Crystal; Space group; Theory; Result
CaSn3; Pm-3m; DFT-r2SCAN; "n(Sn 5s) per atom summed over filled states 1.7; normalized first moment of the occupied Sn 5s projected density of states about E_F -6.91 eV; n(Sn 5p) per atom summed over filled states 2.7; normalized first moment of the occupied Sn 5p projected density of states about E_F -2.90 eV"
CoVSe4 (cobalt vanadium selenide); Pmn21; r2SCAN+rVV10; "n(Co 3d) per atom summed over filled states 7.7; normalized first moment of the occupied Co 3d projected density of states about E_F -2.20 eV; n(V 3d) per atom summed over filled states 3.8; normalized first moment of the occupied V 3d projected density of states about E_F -2.53 eV; n(Se 4p) per atom summed over filled states 4.3; normalized first moment of the occupied Se 4p projected density of states about E_F -3.46 eV"
Y6GeSe3S2; C2/m; DFT-r2SCAN; "n(Y 4d) per atom summed over filled states 2.1; n(Ge 4s) per atom summed over filled states 1.3; normalized first moment of the occupied Ge 4s projected density of states about E_F -8.91 eV; n(Ge 4p) per atom summed over filled states 3.2; normalized first moment of the occupied Ge 4p projected density of states about E_F -2.33 eV; n(Se 4p) per atom summed over filled states 4.7"
Ba8Sb5S; I-4; r2SCAN+rVV10; "n(Ba 5p) per atom summed over filled states 6.0; normalized first moment of the occupied Ba 5p projected density of states about E_F -13.25 eV; n(Sb 5s) per atom summed over filled states 1.8; normalized first moment of the occupied Sb 5s projected density of states about E_F -7.63 eV; n(Sb 5p) per atom summed over filled states 4.9; normalized first moment of the occupied Sb 5p projected density of states about E_F -0.79 eV"
SiOF2; Pbcm; r2SCAN+rVV10; "n(Si 3p) per atom summed over filled states 0.8; centre of gravity of the occupied Si 3p states with respect to the top of the valence band -4.24 eV; n(O 2p) per atom summed over filled states 5.2; centre of gravity of the occupied O 2p states with respect to the top of the valence band -2.37 eV; n(F 2p) per atom summed over filled states 5.6; centre of gravity of the occupied F 2p states with respect to the top of the valence band -3.04 eV"
Cu(HSeO3)2·2H2O; P21/c; r2SCAN+U+rVV10; "n(Cu 3d) per atom summed over filled states 9.2; centre of gravity of the occupied Cu 3d states with respect to the top of the valence band -3.13 eV; n(H 1s) per atom summed over filled states 0.4; centre of gravity of the occupied H 1s states with respect to the top of the valence band -7.31 eV; n(Se 4p) per atom summed over filled states 2.1; centre of gravity of the occupied Se 4p states with respect to the top of the valence band -5.17 eV"
KFeAlF6 (potassium iron aluminum fluoride); C2/c; r2SCAN+U; "n(F 2p) per atom summed over filled states 5.7; centre of gravity of the occupied F 2p states with respect to the top of the valence band -5.19 eV"
ordered MnAs0.5P0.5; Pmmn; DFT-r2SCAN; "n(P 3p) per atom summed over filled states 4.1; normalized first moment of the occupied P 3p projected density of states about E_F -4.11 eV"
Sr3CuRhO6 (strontium copper rhodium oxide); C2/c; DFT-r2SCAN; "n(Cu 3d) per atom summed over filled states 9.2; centre of gravity of the occupied Cu 3d states with respect to the top of the valence band -2.83 eV; n(Rh 4d) per atom summed over filled states 7.0; centre of gravity of the occupied Rh 4d states with respect to the top of the valence band -3.41 eV; n(O 2p) per atom summed over filled states 5.1; centre of gravity of the occupied O 2p states with respect to the top of the valence band -3.09 eV"
V-Fe-Ni compound V6FeNi; Pm-3; DFT-r2SCAN; "n(V 3d) per atom summed over filled states 4.0; normalized first moment of the occupied V 3d projected density of states about E_F -1.82 eV; n(Fe 3d) per atom summed over filled states 6.8; normalized first moment of the occupied Fe 3d projected density of states about E_F -2.24 eV; n(Ni 3d) per atom summed over filled states 8.7; normalized first moment of the occupied Ni 3d projected density of states about E_F -2.81 eV"
Y2W2O9; P21/c; DFT-r2SCAN; "n(Y 4d) per atom summed over filled states 1.1; centre of gravity of the occupied Y 4d states with respect to the top of the valence band -3.08 eV; n(W 5d) per atom summed over filled states 3.0; centre of gravity of the occupied W 5d states with respect to the top of the valence band -4.30 eV; n(O 2p) per atom summed over filled states 4.8; centre of gravity of the occupied O 2p states with respect to the top of the valence band -2.42 eV"
C24H28B2N4Ni; P-1; r2SCAN+rVV10; "n(B 2p) per atom summed over filled states 2.0; centre of gravity of the occupied B 2p states with respect to the top of the valence band -3.27 eV; n(C 2p) per atom summed over filled states 2.9; centre of gravity of the occupied C 2p states with respect to the top of the valence band -5.22 eV"
Y-Pt-Zn compound YPt4Zn; F-43m; DFT-r2SCAN; "n(Y 4d) per atom summed over filled states 2.2; normalized first moment of the occupied Y 4d projected density of states about E_F -3.18 eV; n(Pt 5d) per atom summed over filled states 9.0; normalized first moment of the occupied Pt 5d projected density of states about E_F -3.47 eV; n(Zn 3d) per atom summed over filled states 10; normalized first moment of the occupied Zn 3d projected density of states about E_F -7.42 eV"
Ti-Nb-Sn compound Ti3Nb2Sn; Cmmm; DFT-r2SCAN; "n(Sn 5p) per atom summed over filled states 3.1; normalized first moment of the occupied Sn 5p projected density of states about E_F -2.95 eV"
Ti6CuSb2 (titanium copper antimonide); P-62m; DFT-r2SCAN; "n(Sb 5p) per atom summed over filled states 3.8; normalized first moment of the occupied Sb 5p projected density of states about E_F -3.81 eV"
Y-Ag-Au compound Y5AgAu2; I4/mcm; DFT-r2SCAN; "n(Y 4d) per atom summed over filled states 2.1; normalized first moment of the occupied Y 4d projected density of states about E_F -1.68 eV; n(Ag 4d) per atom summed over filled states 9.7; normalized first moment of the occupied Ag 4d projected density of states about E_F -4.90 eV; n(Au 5d) per atom summed over filled states 9.5; normalized first moment of the occupied Au 5d projected density of states about E_F -5.27 eV"